First-principles data

r2SCAN run on Y10Sn3Sb3 (P-62m, #189) finished: magnetic moment = 0.00 μB per atom
r2SCAN+U run on YCrO3 (C2/c, #15) finished: magnetic moment = 0.00 μB per atom
r2SCAN+rVV10 run on C24H24O18Yb2 (P-1, #2) finished: magnetic moment = 0.01 μB per atom
r2SCAN run on Tl2PaTe3O12 (R-3m, #166) finished: magnetic moment = 0.00 μB per atom
r2SCAN+U run on Ba3Cr2O7 (P-1, #2) finished: magnetic moment = 0.00 μB per atom
r2SCAN+rVV10 run on HgIn2PaBr6 (C2, #5) finished: magnetic moment = 0.10 μB per atom
r2SCAN+rVV10 run on La4Rh3Bi8 (P-4m2) finished: magnetic moment = 0.06 μB per atom
r2SCAN run on Mg2ScTi3S8 (R-3m, #166) finished: magnetic moment = 0.00 μB per atom